Calculated properties

CrFeNi8 (P4/n) ((2,2) superlattice) was studied in r2SCAN meta-GGA, where its volumetric mass density equals 8.775 g/cm3, its average nearest-neighbor distance equals 2.456 Å, its unit-cell parameter a equals 5.558 Å, its c lattice constant equals 7.073 Å, its average nearest-neighbor distance around Cr (CN = 12) equals 2.507 Å and its average nearest-neighbor distance around Fe (CN = 12) equals 2.486 Å.

Within r2SCAN meta-GGA, Li2WS3 (R-3c) is found to have an average DOS within approximately ±0.4 eV of the Fermi level of 0.521 states/eV per atom.

Pb3SnSeSTe2 (Pm) ((2,2) superlattice) was studied in GGA-PBEsol (remark: doubtful: the gap is so narrow that the bands may be inverted), where its CBM effective mass equals 0.15 m0.

ordered Ta0.5Nb0.5N (Pmma) ((1,1) superlattice) was studied in HSE06 hybrid DFT, where its volume per atom equals 10.5 Å3/atom.

Within r2SCAN meta-GGA, RhSnPb (Cmce) (1 + 1 superlattice) is found to have an average nearest-neighbor distance around Pb (CN = 4) of 2.896 Å.

Within sX-LDA, a sheet of Te2As2S (two layers, parallel, Te over Te) is found to have a calculated electronic band gap of 0.96 eV.

Sr2AlInBi4 (P4/mmm) ((1,1) superlattice) was studied in HSE06 hybrid DFT, where its volume per atom equals 30.4 Å3/atom.

Ta2GaC (R3m) was studied in RPA@r2SCAN, where its heat of formation equals -0.60 eV atom⁻¹.

Within HSE06+D3, TiBr2I2 (Cmmm) is found to have a volume per atom of 33.8 Å3/atom.

TaTiCo2Pt2Al2 (Pmm2) ((1,1) superlattice) was studied in r2SCAN meta-GGA, where its volumetric mass density equals 11.70 g/cm3, its average nearest-neighbor distance equals 2.569 Å, its unit-cell parameter a equals 3.651 Å, its unit-cell edge length b equals 5.545 Å, its c lattice constant equals 5.546 Å and its average nearest-neighbor distance around Ti (CN = 12) equals 2.712 Å.

Within GGA-PBEsol, AgCuCdSnSe2S2 (C2) (1 + 1 superlattice) is found to have a heat of formation of -0.34 eV atom⁻¹.

kotulskite (PdTe) (P63/mmc) was studied in DFT-LDA, where its average DOS within approximately ±0.4 eV of the Fermi level equals 0.533 states/eV per atom.

ordered MnAl0.5Ga0.5 (P4/mmm) was studied in GGA-PBEsol, where its total magnetic moment per atom equals 1.17 μB per atom.

Within SevenNet-0+D3(BJ) (machine-learned potential), CuBSeS (I2_12_12_1) ((1,1) superlattice) is found to have a heat of formation of -0.30 eV atom⁻¹.

Within PET-OMat-S (machine-learned potential), BaSrMg6Ag4 (Pmmm) ((1,1) superlattice) is found to have a volume per atom of 25.4 Å3/atom.

Ba2MoWO8 (I-4) ((1,1) superlattice) was studied in HSE06+BSE, where its E_B of the lowest-lying direct exciton equals 2.177 eV, its energy of the lowest optically active exciton equals 4.468 eV and its refractive index at λ = 589 nm from the Bethe–Salpeter equation equals 1.949.